First-principles data

NbMoN2 in P-6m2, (11-20) surface, 4.3 Å film
functional: PBEsol
density of states N(E) averaged over approximately E_F ± 0.2 eV: 0.605 states/eV per atom

In2Ni3Sb2 in C2/m, (0 0 1) surface, slab thickness = 15.4 Å
functional: r2SCAN
density of states N(E) averaged over approximately E_F ± 0.2 eV: 0.536 states/eV per atom

Cu, (1 1 1) surface, slab thickness = 12.6 Å
functional: LDA
density of states N(E) averaged over approximately E_F ± 0.2 eV: 0.323 states/eV per atom

MoTi in Cmmm, (1 0 0) surface, slab thickness = 6.3 Å
functional: PBE
density of states N(E) averaged over approximately E_F ± 0.2 eV: 1.540 states/eV per atom

FeCoN in Pmn21, (100) surface, 5.6 Å film
functional: PBE
density of states N(E) averaged over approximately E_F ± 0.2 eV: 1.092 states/eV per atom
spin polarization around the Fermi energy: -39.90 %
maximum atom-resolved spin moment: 2.331 μB

RuFe in P4/mmm
functional: PBEsol
remark: doubtful
density of states N(E) averaged over approximately E_F ± 0.2 eV: 1.334 states/eV per atom
mean magnitude of the group velocity on the Fermi surface: 4.470 10⁵ m/s

ordered HfGe0.5Si1.5 in C2
functional: PBE
density of states N(E) averaged over approximately E_F ± 0.2 eV: 0.305 states/eV per atom

L10 NiCo, (1 1 0) surface, slab thickness = 6.9 Å
functional: PBEsol
density of states N(E) averaged over approximately E_F ± 0.2 eV: 1.262 states/eV per atom
spin polarization around the Fermi energy: -78.37 %
maximum atom-resolved spin moment: 1.942 μB

CoRh in R-3m, (11-20) surface, slab thickness = 6.5 Å
functional: PBEsol
density of states N(E) averaged over approximately E_F ± 0.2 eV: 1.510 states/eV per atom
spin polarization around the Fermi energy: -22.03 %
maximum atom-resolved spin moment: 1.926 μB

SnHfSe4 in C2/m, atomically thin sheet, thickness of 2 layers
functional: PBE+D3(BJ)
density of states N(E) averaged over approximately E_F ± 0.2 eV: 0.224 states/eV per atom

PtZnAs2 in R3m, (11-20) surface, slab thickness = 6.0 Å
functional: PBE
density of states N(E) averaged over approximately E_F ± 0.2 eV: 0.461 states/eV per atom

CuSr2O4 in I4/mmm, (0 0 1) surface, slab thickness = 18.1 Å
functional: PBE
remark: doubtful
density of states N(E) averaged over approximately E_F ± 0.2 eV: 0.302 states/eV per atom

SnZnHf4 in C2/m, (0 1 0) surface, slab thickness = 5.4 Å
functional: PBEsol
density of states N(E) averaged over approximately E_F ± 0.2 eV: 1.035 states/eV per atom

FeSi in P63/mmc, (10-10) surface, 4.8 Å film
functional: PBEsol
density of states N(E) averaged over approximately E_F ± 0.2 eV: 1.005 states/eV per atom
spin polarization around the Fermi energy: -24.92 %
maximum atom-resolved spin moment: 0.640 μB

Al2Ti, (001) surface slab, ca. 12 Å thick, outermost aluminum exchanged for germanium
functional: LDA
density of states N(E) averaged over approximately E_F ± 0.2 eV: 0.525 states/eV per atom

rhombohedral Bi, (10-11) surface, slab thickness = 7.6 Å
functional: r2SCAN
remark: doubtful
density of states N(E) averaged over approximately E_F ± 0.2 eV: 0.156 states/eV per atom

ReMoSe4 in Cm, atomically thin sheet, 1L nanosheet
functional: rev-vdW-DF2
density of states N(E) averaged over approximately E_F ± 0.2 eV: 0.424 states/eV per atom

Ru2VTa in P4/mmm, (1 1 0) surface, slab thickness = 4.1 Å
functional: PBEsol
density of states N(E) averaged over approximately E_F ± 0.2 eV: 1.265 states/eV per atom

NbPSe in Immm
functional: r2SCAN
density of states N(E) averaged over approximately E_F ± 0.2 eV: 0.381 states/eV per atom

W, (1 1 1) surface, slab thickness = 6.4 Å
functional: LDA
density of states N(E) averaged over approximately E_F ± 0.2 eV: 0.948 states/eV per atom

BiAu3 in Pmmn
functional: PBEsol
density of states N(E) averaged over approximately E_F ± 0.2 eV: 0.444 states/eV per atom

Janus PtSSe in P3m1
functional: PBEsol
remark: doubtful
density of states N(E) averaged over approximately E_F ± 0.2 eV: 0.167 states/eV per atom

TiVSi4 in F222
functional: optB86b-vdW
density of states N(E) averaged over approximately E_F ± 0.2 eV: 0.339 states/eV per atom

PtTe in R-3m, atomically thin sheet, thickness of 3 layers
functional: rev-vdW-DF2
density of states N(E) averaged over approximately E_F ± 0.2 eV: 0.485 states/eV per atom

NbTaCN in R3m, (11-20) surface, slab thickness = 4.7 Å
functional: optB88-vdW
density of states N(E) averaged over approximately E_F ± 0.2 eV: 0.635 states/eV per atom

Sn2AuLi in P-3m1, (10-10) surface, slab thickness = 7.4 Å
functional: LDA
remark: doubtful
density of states N(E) averaged over approximately E_F ± 0.2 eV: 0.349 states/eV per atom

NiFeB2 in Pmc21, (0 1 0) surface, slab thickness = 3.9 Å
functional: r2SCAN
remark: doubtful
density of states N(E) averaged over approximately E_F ± 0.2 eV: 0.977 states/eV per atom

PdPtSi in C2/m, (1 0 0) surface, slab thickness = 9.8 Å
functional: r2SCAN
density of states N(E) averaged over approximately E_F ± 0.2 eV: 0.308 states/eV per atom

Mn in Fm-3m, (1 1 1) surface, slab thickness = 10.1 Å
functional: RPBE
remark: doubtful
density of states N(E) averaged over approximately E_F ± 0.2 eV: 1.249 states/eV per atom

HfTa2C3 in Immm, (001) surface, 14.4 Å film
functional: r2SCAN+rVV10
density of states N(E) averaged over approximately E_F ± 0.2 eV: 0.274 states/eV per atom

alpha′-FeCo, (1 1 0) surface, slab thickness = 12.1 Å
functional: PBE
remark: doubtful
density of states N(E) averaged over approximately E_F ± 0.2 eV: 0.605 states/eV per atom

MoGe in P213
functional: PBEsol
density of states N(E) averaged over approximately E_F ± 0.2 eV: 0.730 states/eV per atom